Formula; Method; Remark; kAF (T = 300 K) [W/m·K]; Coefficient of thermal diffusivity at 300 K [mm²/s]
ZTO glass (Sn:Zn = 57:43); r2SCAN+rVV10; "a learned potential made the glass; this method failed its lab check; its conductivities tend to be low"; 0.831; 0.320